DFT results

calcium gallium phosphide (Ca4GaP) in P4/mmm, #123 | r2SCAN | formation energy -0.73 eV/atom
cesium osmium tungsten oxide (CsOsWO6) in Imma, #74 | r2SCAN | formation energy -1.91 eV/atom
LiPdCd2 in Fm-3m | r2SCAN | formation energy -0.42 eV/atom
Ba3Mg4Ag4 intermetallic in Immm, #71 | r2SCAN | formation energy -0.20 eV/atom
Gd4O4Se3 in Amm2, #38 | r2SCAN | formation energy -3.04 eV/atom
barium gold nitride (Ba6AuN) in P-31m, #162 | r2SCAN+rVV10 | formation energy -0.36 eV/atom
Ta3RhAl2C in Fd-3m | r2SCAN | formation energy -0.78 eV/atom
CaAgSn in P-6m2 | r2SCAN | formation energy -0.55 eV/atom